Calculated properties

Task: estimate the HSE06 on r2SCAN geometries result for a Zn atom (bonded to 4 O; 3.49 Å from the defect) at an O vacancy holding one H (charge -1; as H on metal; the missing O was bonded to 1 In and 3 Zn; nearest metals Ga at 1.5 Å, In at 1.8 Å, Zn at 2.5 Å, Zn at 2.6 Å and Zn at 3.3 Å) in amorphous In-Ga-Zn oxide (In:Ga:Zn = 1:1:4) (remark: such values missed their lab check; a learned potential made the glass; metals trap two of the electrons, and in HSE06 such forms are almost never as stable as charge +1).
Answer: zinc-67 quadrupolar coupling C_Q 14.1 MHz

Q: What does LAK on r2SCAN geometries give for a Zn atom (bonded to 4 O; 3.00 Å from the defect) at an O vacancy holding two H (charge 0; as two H on metals; the missing O was bonded to 2 In and 1 Ga; nearest metals Ga at 1.8 Å, In at 2.3 Å, Zn at 2.8 Å, In at 2.9 Å and Zn at 3.5 Å) in amorphous InGaZnO4 (cooled at 270 K/ps) (remark: such values missed their lab check; a learned potential made the glass; includes a lasting rearrangement of the glass)?
A: The zinc-67 quadrupolar coupling C_Q is -19.6 MHz.